First-principles data

| crystal | case | method | remark | result |
|---|---|---|---|---|
| distorted, bare (100) slab of cubic TaN | surface Ta atom (bonded to 5 N, and to N of the adsorbate; 0.5 Å below the adsorbate-free surface's top heavy atom; one of 3 alike) beside intact adsorbed Zr(NEtMe)4, at a coverage of 0.65/nm² | PBEsol ΔSCF on r²SCAN+rVV10 geometries | its lab check passed, but had no case like this; the thin slab distorts; the surface is metastable, as it has a lower form; the slab is probably too thin, so it may be 0.4 eV off; its calibration, in a metal, may not carry over | EB(Ta 4f7/2) (EF = 0, calibrated to one experimental line) 23.78 eV |
| adsorbate-free Ta(110) | surface Ta atom (bonded to H and 10 Ta, and to N of the adsorbate; 0.1 Å above the adsorbate-free surface's top heavy atom) beside the adsorbed product of the step NH2* → NH* + H* (earlier: NH2 is adsorbed alone), at a coverage of 0.81/nm² | r²SCAN ΔSCF on r²SCAN+rVV10 geometries | the product may have lower forms | EB(Ta 4f7/2) (EF = 0, calibrated to one experimental line) 22.21 eV; Ta 4f7/2 BE shift from the substrate signal 0.64 eV; initial-state contribution to the Ta 4f7/2 core-level shift relative to the substrate peak 0.76 eV; final-state relaxation term in BE(Ta 4f7/2) − BE(substrate Ta 4f7/2) -0.12 eV |